At the r2SCAN level, Ba2CaLa2Ce3O12 (space group Amm2) shows a cell volume per atom of 16.4 A^3/atom.
At the Meep, on r2SCAN level, orthorhombic perovskite SrOsO3 shows an image contrast of the mask's dense lines of 99.9 % and a mask ΔBF between two pitches of 15.8 nm.
At the r2SCAN level, Li4Cu8GeSi3 (space group Pm-3m) shows a shear modulus of 59 GPa and a modulus of elasticity in tension of 150 GPa.
At the r2SCAN+rVV10 level, Na2B14P2O4N15H3 (space group P-1) shows a cell volume per atom of 10.3 A^3/atom.